Calculations on interstitial O in amorphous In-Ga-O with an In/Ga atomic ratio of 1/2 (charge 0, as a peroxide ion, with O bonded to Ga at 1.95 Å, In at 2.31 Å, In at 2.54 Å, and O bonded to In at 2.19 Å, In at 2.22 Å, In at 2.49 Å) with r2SCAN meta-GGA (remark: a learned potential made the glass) yield a r(O–O) of 1.467 Å, a wavenumber of the highest harmonic normal mode of the defect in a frozen host of 931 cm-1 and a mean Bader charge on those oxygen atoms of -0.72 e.